First-principles data

At the r2SCAN meta-GGA level, Sc5Ge2S3 in Cmmm, #65 shows a shear modulus of 59 GPa and a Young's modulus of 149 GPa.
At the r²SCAN+rVV10 level, Cd2Be2TeSe3 in C2 shows a shear modulus of 28 GPa and a Young's modulus of 73 GPa.
According to r2SCAN meta-GGA, HfTi2N3 in P-3m1 has a shear modulus of 186 GPa and a Young's modulus of 456 GPa.
Experimentally, ZnO (P63mc) has a shear modulus of 43 GPa (wurtzite, Voigt average from measured single-crystal stiffnesses) and a Young's modulus of 123 GPa (298 K, isotropic average from single-crystal elastic constants). At the r2SCAN meta-GGA level, ZnO shows a shear modulus of 42 GPa and a Young's modulus of 115 GPa.
At the r2SCAN meta-GGA level, CsMg2(BF4)5 in C2/m, #12 shows a shear modulus of 15 GPa and a Young's modulus of 38 GPa.
At the r2SCAN meta-GGA level, La8RuTa7O31N in P1 shows a shear modulus of 66 GPa and a Young's modulus of 170 GPa.
According to r2SCAN meta-GGA, Na2LaNiAl21O35 in P-1 has a shear modulus of 95 GPa and a Young's modulus of 241 GPa.
At the r²SCAN+U level, LiMnPO4 in Imma, #74 shows a shear modulus of 60 GPa and a Young's modulus of 157 GPa.
According to r2SCAN meta-GGA, Ba5Ru4O15 in R-3m has a shear modulus of 40 GPa and a Young's modulus of 101 GPa.
At the r2SCAN meta-GGA level, Ba5ScNb15O23F2 in I4mm, #107 shows a shear modulus of 91 GPa and a Young's modulus of 229 GPa.
At the r2SCAN meta-GGA level, Ca10(O2)(PO4)6 in P-3, #147 shows a shear modulus of 50 GPa and a Young's modulus of 127 GPa.
At the r2SCAN meta-GGA level, MgGa2SnN4 in P-421c shows a shear modulus of 82 GPa and a Young's modulus of 211 GPa.